First-principles data

solid Co(C15H23Si2)2 (C15H23Si2 has SMILES C[Si](C)(C)c1cc([Si](C)(C)C)[c-]2ccccc12) (molecular crystal in the P21/c structure, primitive cell of 4 formula units) was studied in rev-vdW-DF2, where its mean Co–C bond distance equals 2.125 angstrom, its min. intermol. H-H dist. equals 2.13 angstrom, its smallest intermolecular C–H separation equals 2.79 angstrom and its min. intermol. C-C dist. equals 3.49 angstrom.